First-principles data

r2SCAN+rVV10 predicts that polar orthorhombic ZrO2 whose cation sites are 6.25% Y and 3.12% Ce, with 1.56% of the O sites vacant to compensate (zero stress, one Zr29Y2CeO63 SQS supercell, coherent switching, oxygen moving across the cation planes, Pbcm pathway) has a volume per cation site (at the transition state) of 33.78 Å³ and a calculated band gap (at the transition state) of 2.0 eV.

r2SCAN on r2SCAN+rVV10 geometries gives a surface O atom (bonded to Zn and Ga, and to B of the adsorbate; 0.5 Å below the adsorbate-free surface's top heavy atom) beside reacted B2H6 (split into B2H5 (on O) and H (on Ga)) on am-InGaZnO4 with a surface OH concentration of 6.9 per nm² (adsorbate coverage of 0.86 per nm²) (remark: one small patch, and a learned potential made the glass; the surface is metastable, as it has a lower form; other products may be lower) a Bader charge of O (ground state) of -1.47 e and a Bader charge of O (with the core hole, counting its charge) of -0.88 e.

DFT-r2SCAN gives a Ga atom (bonded to 4 O; 3.81 Å from the defect) at interstitial H (charge -1; as H on metal; nearest metals In at 1.8 Å, In at 2.6 Å, In at 3.2 Å, In at 3.4 Å and Ga at 3.4 Å) in a-In–Ga–Zn–O with cation ratio In:Ga:Zn = 1:2:1 (remark: such values missed their lab check; a learned potential made the glass; usually not the lowest form at this charge) a quadrupole coupling C_Q of ⁷¹Ga of 12.2 MHz and a field-gradient asymmetry η of 0.56.

scalar-relativistic CCSD(T) gives an isolated neutral F–Kr atom pair (lowest state found, referenced to the free atoms) (remark: not checked against measurements) an interaction energy (0.15 Å apart) of 10737.1 eV, an interaction energy (0.2 Å apart) of 6248.9 eV, an interaction energy (0.25 Å apart) of 4001.3 eV, an interaction energy (0.3 Å apart) of 2636.2 eV, an interaction energy (0.35 Å apart) of 1794.0 eV and an interaction energy (0.4 Å apart) of 1260.4 eV.